Computed values

## ordered GaP₀.₅As₀.₅ [C2/m]
DFT-PBEsol results
theoretical band gap: 0.38 eV
experiment: GaP0.5As0.5 (alloy, F-43m): band gap = 2.05 eV

## Mg3HgTe4 [P-43m], at 2 GPa
B1WC results
volume per atom: 31.8 Å³ per atom

## Cd₃Sn₂S₃Se₂ [R3m], P = 2 GPa
DFT-r2SCAN results
lowest Γ-point phonon frequency excluding acoustic modes (imaginary reported as negative): 44.21 cm-1

## LiAlSiO₄ [I4̄]
RS-DDH results
theoretical band gap: 9.21 eV

## ordered Ga₀.₄Al₀.₆As [Cm]
vdW-DF3-opt1 results
theoretical band gap: 1.12 eV

## SrRu₂BGe₂ [P4/mmm]
DFT-PBEsol results
lowest Γ-point phonon frequency excluding acoustic modes (imaginary reported as negative): 92.85 cm-1
phonon-limited in-plane resistivity ρab at 300 K: 42.59 μΩ-cm
e-ph resistivity at 300 K (I ∥ c): 32.56 μΩ-cm
λep: 0.500
conduction-electron mean free path at 300 K: 5.441 nm

## Ba₂Zn₃Ga [Pmm2]
DFT-r2SCAN results
remark: doubtful: it relaxed to a cell whose proportions differ from the given one's by over 8%
lowest Γ-point phonon frequency excluding acoustic modes (imaginary reported as negative): 49.46 cm-1

## Li₂CdSiSe₄ [I4̄]
PBEsol+D3(BJ) results
remark: doubtful: it includes the strain energy of another functional's geometry
heat of formation: -0.76 eV per atom

## Ba₂BiTaO₆ [C2/m]
DFT-r2SCAN results
lowest Γ-point phonon frequency excluding acoustic modes (imaginary reported as negative): 57.26 cm-1
relative permittivity εr (electronic contribution, averaged over directions): 5.138
n∞ (orientational average): 2.267

## sodium hexachlorozirconate (Na₂ZrCl₆) [R3̄]
HISS+SOC results
theoretical band gap: 5.70 eV

## V₂PdSi₂ [Immm]
HSE03 results
theoretical band gap: 0.00 eV

## LaAuZnP₂ [P3m1]
DFT-PBEsol results
heat of formation: -0.76 eV per atom